At the PBEsol on r²SCAN geometries level, C on O's site (2.1 Å into the amorphous Al2O3 from the electrode's outer plane; nearest its centre are C at 0.0 Å, Ta at 1.8 Å and Al at 1.9 Å) in a stack of TaN(001)/amorphous Al2O3/TaN(001) with an excess of 4.8 O atoms nm⁻² (remark: atoms' shifts narrowly missed their lab check; one small model of the interface; the stack has a lower, rebuilt form) shows a defect-induced initial-state Al 2p core-level shift for one atom 3.1 Å from the defect center of 0.01 eV, a defect-induced initial-state O 1s core-level shift for one atom 3.1 Å from the defect center of 0.16 eV, a defect-induced initial-state N 1s core-level shift for one atom 3.2 Å from the defect center of 0.03 eV and a defect-induced initial-state O 1s core-level shift for one atom 3.2 Å from the defect center of 0.09 eV.